## La4CuGaO8 (space group C2/m)
SevenNet-0 (machine-learned potential) results
volume: 14 Å³ per atom

## InNi$_{2}$Sb (space group Pmn2$_{1}$), ε_[010] = -3%, uniaxial
PET-MAD-S 1.6 (machine-learned potential) results
volume: 16 Å³ per atom

## W4Hf3Si5 (space group Cm), +1.5% biaxial strain in the (001) plane
GGA-PBE results
volume: 17 Å³ per atom

## MoTaTi$_{2}$Se$_{8}$ (space group Pmm2), +2.4% (010) biaxial strain
DFT-LDA results
volume: 21 Å³ per atom

## NaLaHf2O6 (space group Cmmm)
MACE-MPA-0 (machine-learned potential) results
volume: 13 Å³ per atom

## NbSiC2 (space group R3m)
GGA-PBE results
volume: 12 Å³ per atom

## PbClBr (space group P4/nmm)
SevenNet-l3i5 (machine-learned potential) results
volume: 32 Å³ per atom

## PbMg2SeTe2 (space group Imm2), -1% uniaxial strain along [010]
r²SCAN results
volume: 35 Å³ per atom

## CrBa$_{2}$Si$_{3}$ (space group Pnma)
GGA-PBE results
volume: 27 Å³ per atom

## SnGe (space group Pmma), under 6 GPa pressure
DFT-LDA results
volume: 25 Å³ per atom

## Ge2PbC3 (space group P3m1)
DFT-LDA results
volume: 14 Å³ per atom

## Zn$_{2}$MgO$_{3}$ (space group Cm), -1% (001) biaxial strain
rigid-ion Morse (force field) results
volume: 12 Å³ per atom